{"formula": "chlorinated monoclinic HfO2 (-111) slab, with terminal Cl at 2.3 per nm² and bridging Cl at 6.9 per nm²", "case": "etch step *HfCl2 + *O + HF(g) + HF(g) → *HfCl2-F + *O-H + HF(g) (HF splitting its H-F bond over HfCl2 and O, with a second HF as the proton's relay), at a site where one Hf atom starts bonded to O at 1.98, O at 2.03, O at 2.06, O at 2.17, O at 2.31, Cl at 2.42, Cl at 2.73 Å, 1.31 nm² cell", "xc": "ωB97M-V//r2SCAN+rVV10", "remark": "not checked against measurements; a better way to the gas may need less; includes the strain of a crowded layer", "product desorption energy [eV]": 0.58}
{"formula": "(0001) surface of β-Si3N4 covered by 6.0 NH2 and 6.0 NH per nm²", "case": "reaction N-H* + Ti(NMe2)4 → N-Ti(NMe2)3* + HNMe2 (first ligand exchange), 1.50 nm² supercell", "xc": "RPBE//r2SCAN+rVV10", "remark": "not checked against measurements; includes a rearrangement after desorption", "desorption energy of the gaseous product [eV]": -1.54}
{"formula": "hydroxylated α-Al2O3 substrate, (0001) face, bridging OH site density 15.3 nm⁻²", "case": "reaction O-H* + Hf(NEtMe)4 → O-Hf(NEtMe)3* + HNEtMe (first ligand exchange), 1.37 nm² supercell", "xc": "r2SCAN+rVV10", "remark": "not checked against measurements; includes a rearrangement after desorption; other bonds change too", "desorption energy of the gaseous product [eV]": -0.96}
{"formula": "OH-terminated α-cristobalite SiO2(101), 4.9 single SiOH/nm²", "case": "reaction O-H* + MoOCl4 → O-MoOCl3* + HCl (first ligand exchange), 1.63 nm² supercell", "xc": "ωB97M-V//r2SCAN+rVV10 with a CCSD(T) cluster correction", "remark": "not checked against measurements", "desorption energy of the gaseous product [eV]": 0.61}
{"formula": "Pt(111) with 8.4 F per nm² on its terrace", "case": "etch step *PtF5 + *F → PtF6(g) (the Pt is an adatom, and takes F from the terrace), 1.07 nm² cell", "xc": "r2SCAN+rVV10", "remark": "not checked against measurements; its electronic state is in doubt; the open-shell product is less sure", "product desorption energy [eV]": 2.75}
{"formula": "H-terminated Si(110) (one H per surface Si atom)", "case": "etch step (*Si)(*SiH)2SiH + HBr(g) → (*Si)(*SiH)2SiBr + H2(g) (HBr replacing H), cell area 1.25 nm²", "xc": "r2SCAN+rVV10", "remark": "not checked against measurements; includes a rearrangement after desorption", "desorption energy of the gas-phase product [eV]": -0.77}
{"formula": "GaAs(110), with one OH on each top Ga and one H on each top As", "case": "etch step *Ga + *AsH2 + HCl(g) → *Ga-Cl + AsH3(g) (HCl turning AsH2 into AsH3; once the site has reacted with 1 HCl), 1.35 nm² supercell", "xc": "RPBE//r2SCAN+rVV10", "remark": "not checked against measurements; a better way to the gas may need less; a surface atom is also pulled from its site; the surface is metastable, as it has a lower form", "product desorption energy [eV]": -0.77}
{"formula": "Cl-covered Ge(110)", "case": "reaction GeH4(g) + Cl* → GeH3* + HCl(g) (exchange with a surface group; the two bonds swap partners) at a surface Ge atom, 1.36 nm² cell", "xc": "RPBE//r2SCAN+rVV10", "remark": "not checked against measurements; a state may be no true minimum; includes a rearrangement after desorption; includes the strain of a crowded layer", "desorption energy of the gaseous product [eV]": -2.91}
{"formula": "Cl-covered Si(001)-2×1", "case": "reaction SiH4(g) + Cl* → H* + SiH3Cl(g) (exchange with a surface group; the two bonds swap partners) at a surface Ge atom next to Si, 2.36 nm² cell", "xc": "r2SCAN+rVV10", "remark": "not checked against measurements; includes a rearrangement after desorption; other bonds change too", "desorption energy of the gaseous product [eV]": -0.10}
{"formula": "otherwise H-covered Si(001)-2×1, with one P atom just under the site", "case": "reaction Cl* + H* → HCl(g) (recombinative desorption) at neighbouring atoms of two dimers in one row (Si-Cl and Si-H), 2.36 nm² cell", "xc": "HSE06-D3(BJ)//r2SCAN+rVV10", "remark": "not checked against measurements", "desorption energy of the gaseous product [eV]": 0.18}
{"formula": "NiAl(110) surface carrying 1.1 F atoms per nm² on its terrace", "case": "etch step *Al + *F → AlF(g) (the Al is an adatom, and takes F from the terrace), 0.92 nm² supercell", "xc": "rev-vdW-DF2//r2SCAN+rVV10", "remark": "not checked against measurements", "product desorption energy [eV]": 2.14}
{"formula": "surface-fluorinated monoclinic ZrO2(-111) (F coverage: 18.0 atoms/nm²)", "case": "ligand transfer F* + Hhfac → hfac* + HF, which hands hfac to a top Zr atom (originally bonded to 5 F and 3 O), 1.33 nm² supercell", "xc": "r2SCAN+rVV10", "remark": "not checked against measurements; includes a rearrangement after desorption; the starting site has a lower form; the surface is metastable, as it has a lower form", "product desorption energy [eV]": -0.48}
{"formula": "Mo(110) with 5.4 Cl/nm² on the terrace", "case": "etch step *MoCl3 + *Cl → MoCl4(g) (the Mo is an adatom, and takes Cl from the terrace), 1.12 nm² supercell", "xc": "r2SCAN+rVV10", "remark": "not checked against measurements; a structure isn't fully relaxed; the open-shell product is less sure", "product desorption energy [eV]": 5.02}
{"formula": "Rh(111) with 6.0 Cl per nm² on its terrace", "case": "etch step *RhCl2 + *Cl → RhCl3(g) (the Rh is an adatom, and takes Cl from the terrace), 0.99 nm² cell", "xc": "rev-vdW-DF2//r2SCAN+rVV10", "remark": "not checked against measurements; its electronic state is in doubt; r2SCAN+rVV10's magnetism here may be an artefact; the open-shell product is less sure", "product desorption energy [eV]": 3.61, "desorption energy of the gaseous product from its lowest adsorbed form found [eV]": 3.68}
{"formula": "clean TiO2(110) (rutile)", "case": "etch step *OH + *OH → *O + H2O(g) (H2O forming from OH and a neighbouring OH; once the site has reacted with 2 HBr), 1.15 nm² supercell", "xc": "HSE06-D3(BJ)//r2SCAN+rVV10", "remark": "not checked against measurements; a better way to the gas may need less; sensitive to the slab's thickness", "product desorption energy [eV]": 1.69}
{"formula": "Nb(110) with 0.8 Cl/nm² on the terrace", "case": "etch step *NbO + *Cl → NbOCl(g) (the Nb is an adatom, and takes Cl from the terrace), 1.23 nm² supercell", "xc": "rev-vdW-DF2//r2SCAN+rVV10", "remark": "not checked against measurements; the open-shell product is less sure", "product desorption energy [eV]": 5.34, "desorption energy of the gaseous product from its lowest adsorbed form found [eV]": 5.64}